First-principles data

## Ru(0001) with adsorbed CH2C(CH2)CH2O
rev-vdW-DF2 results
remark: this method missed its lab check
formation energy w.r.t. CH4(g) + H2O(g) + H2(g): 2.65 eV

## atomic Si adsorbed on Mo(110) precovered with 12.5 C per nm², 1.12 nm² cell
optB88-vdW//rev-vdW-DF2 results
remark: the same calculation in rev-vdW-DF2 missed its lab check on clean surfaces; the surface itself rearranges; the layer rearranges into a lower form than its reference; the layer has a lower arrangement that the search missed; may include a further rebuilding of the surface
ΔEf [SiH4(g)/H2(g) reference]: -1.72 eV
adsorption energy relative to that on the clean surface (positive = destabilized): -0.67 eV

## O interstitial in amorphous InGaZnO4 (cooling rate 270 K/ps), at a site where it rests at charge 0 as a peroxide ion, with O bonded to Ga at 1.90 Å, Ga at 2.04 Å, and O bonded to In at 2.31 Å, Zn at 2.31 Å, In at 2.63 Å, Fermi level at the conduction band minimum, against ½O2
DFT (r2SCAN) results
remark: a learned potential made the glass; not checked against measurements, and a related check on crystals missed; one site in one model
defect formation energy, q = 0: 0.68 eV
defect formation energy, q = -2: -0.81 eV